{"compound": "hydroxylated α-Al2O3(0001), with 15.3 bridging OH per nm²", "system": "O atom (in Cl3HMoO; bonded to H and Mo; accepting an H bond from O) of the adsorbed product of the step O-MoCl4* + H2O → O-MoCl3(OH)* + HCl (earlier: MoCl5 binds at O-H and loses Cl as HCl), coverage 0.73 per nm²", "method": "r2SCAN ΔSCF on r2SCAN+rVV10 geometries", "remark": "not checked against measurements; the product may have lower forms", "oxygen 1s core-electron binding energy shift (ΔCEBE) from O bonded to 2 H in gaseous H2O [eV]": -4.21, "initial-state O 1s chemical shift referenced to O bonded to 2 H atoms in the free H2O molecule [eV]": -0.75, "final-state effect on the O 1s core-electron binding energy shift from O bonded to 2 H in gaseous H2O [eV]": -3.46}